Formula & Symmetry & Case & Functional & Remark & Result \\
\hline
NaCuTiS$_{3}$ & Pnma & p-type conduction & r2SCAN with spin–orbit coupling & The undoped crystal's own electrons and holes change the coefficient by 10 μV/K or more up to 10¹⁸ per cm³ at 300 K, up to 10²⁰ at 600 K and up to 10²⁰ at 900 K, and the second set's often at heavier doping and lower temperature too. Those values hang on the gap, and on giving electrons and holes the same relaxation time. r2SCAN usually makes a gap too narrow. HSE06 gives these bands a gap of 0.96 eV & Seebeck coefficient at 300 K (doping 1e+18 per cm³) 438 μV/K; Seebeck coefficient at 300 K (doping 1e+19 per cm³) 382 μV/K; Seebeck coefficient at 300 K (doping 1e+20 per cm³) 190 μV/K; Seebeck coefficient at 300 K (doping 1e+21 per cm³) 31 μV/K \\
Ag$_{2}$HgGeTe$_{2}$Se$_{2}$ & C2 & p-type conduction & HSE06 with spin–orbit coupling & - & Seebeck coefficient at 300 K (doping 1e+18 per cm³) 391 μV/K; Seebeck coefficient at 300 K (doping 1e+19 per cm³) 216 μV/K; Seebeck coefficient at 300 K (doping 1e+20 per cm³) 101 μV/K; Seebeck coefficient at 300 K (doping 1e+21 per cm³) 53 μV/K \\
Ba$_{3}$ZnPtO$_{6}$ & R-3c & p-type conduction & HSE06 with spin–orbit coupling & - & Seebeck coefficient at 300 K (doping 1e+18 per cm³) 722 μV/K; Seebeck coefficient at 300 K (doping 1e+19 per cm³) 524 μV/K; Seebeck coefficient at 300 K (doping 1e+20 per cm³) 325 μV/K; Seebeck coefficient at 300 K (doping 1e+21 per cm³) 124 μV/K \\
YAg$_{3}$P$_{2}$S$_{8}$ & C2/c & negative charge carriers (e⁻) & HSE06 with spin–orbit coupling & - & Seebeck coefficient at 300 K (doping 1e+18 per cm³) -542 μV/K; Seebeck coefficient at 300 K (doping 1e+19 per cm³) -347 μV/K; Seebeck coefficient at 300 K (doping 1e+20 per cm³) -174 μV/K; Seebeck coefficient at 300 K (doping 1e+21 per cm³) -59 μV/K \\
Ru$_{2}$VGa & Fm-3m & negative charge carriers (e⁻) & r2SCAN with spin–orbit coupling & The undoped crystal's own electrons and holes change the coefficient by 10 μV/K or more up to 10²¹ per cm³ at 300 K, up to 10²¹ at 600 K and up to 10²¹ at 900 K, and the second set's often at heavier doping and lower temperature too. Those values, of which some even have their sign reversed, hang on the overlap, and on giving electrons and holes the same relaxation time. HSE06 gives these bands no gap & Seebeck coefficient at 300 K (doping 1e+18 per cm³) 1 μV/K; Seebeck coefficient at 300 K (doping 1e+19 per cm³) 1 μV/K; Seebeck coefficient at 300 K (doping 1e+20 per cm³) 0 μV/K; Seebeck coefficient at 300 K (doping 1e+21 per cm³) -3 μV/K \\
Zn3InGaO6 & R3m & holes & r2SCAN with spin–orbit coupling & - & Seebeck coefficient at 300 K (doping 1e+18 per cm³) 624 μV/K; Seebeck coefficient at 300 K (doping 1e+19 per cm³) 427 μV/K; Seebeck coefficient at 300 K (doping 1e+20 per cm³) 235 μV/K; Seebeck coefficient at 300 K (doping 1e+21 per cm³) 61 μV/K \\
BaTi(AsO4)2 & C2/m & electrons & r2SCAN with spin–orbit coupling & - & Seebeck coefficient at 300 K (doping 1e+18 per cm³) -602 μV/K; Seebeck coefficient at 300 K (doping 1e+19 per cm³) -404 μV/K; Seebeck coefficient at 300 K (doping 1e+20 per cm³) -207 μV/K; Seebeck coefficient at 300 K (doping 1e+21 per cm³) -43 μV/K \\
LaVO$_{4}$ & P4/nbm & negative charge carriers (e⁻) & r2SCAN with spin–orbit coupling & - & Seebeck coefficient at 300 K (doping 1e+18 per cm³) -543 μV/K; Seebeck coefficient at 300 K (doping 1e+19 per cm³) -347 μV/K; Seebeck coefficient at 300 K (doping 1e+20 per cm³) -176 μV/K; Seebeck coefficient at 300 K (doping 1e+21 per cm³) -98 μV/K \\
orthorhombic CaBi$_{2}$Ta$_{2}$O$_{9}$ & - & p-type conduction & r2SCAN with spin–orbit coupling & The holes are so heavy that they may hop rather than move in bands, which the calculation assumes & Seebeck coefficient at 300 K (doping 1e+18 per cm³) 746 μV/K; Seebeck coefficient at 300 K (doping 1e+19 per cm³) 548 μV/K; Seebeck coefficient at 300 K (doping 1e+20 per cm³) 351 μV/K; Seebeck coefficient at 300 K (doping 1e+21 per cm³) 162 μV/K \\
NiRhAs & P4/nmm & negative charge carriers (e⁻) & r2SCAN with spin–orbit coupling & The undoped crystal's own electrons and holes change the coefficient by 10 μV/K or more up to 10²¹ per cm³ at 300 K, up to 10²¹ at 600 K and up to 10²¹ at 900 K, and the second set's often at heavier doping and lower temperature too. Those values hang on the overlap, and on giving electrons and holes the same relaxation time. r2SCAN can close a real gap. HSE06 gives these bands no gap & Seebeck coefficient at 300 K (doping 1e+18 per cm³) -5 μV/K; Seebeck coefficient at 300 K (doping 1e+19 per cm³) -5 μV/K; Seebeck coefficient at 300 K (doping 1e+20 per cm³) -5 μV/K; Seebeck coefficient at 300 K (doping 1e+21 per cm³) -5 μV/K \\
La2CuSbS5 & Ima2 & electrons & r2SCAN with spin–orbit coupling & - & Seebeck coefficient at 300 K (doping 1e+18 per cm³) -591 μV/K; Seebeck coefficient at 300 K (doping 1e+19 per cm³) -395 μV/K; Seebeck coefficient at 300 K (doping 1e+20 per cm³) -210 μV/K; Seebeck coefficient at 300 K (doping 1e+21 per cm³) -49 μV/K \\
ordered W$_{0.5}$Mo$_{0.5}$Se$_{1.5}$S$_{0.5}$ & P-6m2 & negative charge carriers (e⁻) & HSE06 with spin–orbit coupling & - & Seebeck coefficient at 300 K (doping 1e+18 per cm³) -420 μV/K; Seebeck coefficient at 300 K (doping 1e+19 per cm³) -226 μV/K; Seebeck coefficient at 300 K (doping 1e+20 per cm³) -57 μV/K \\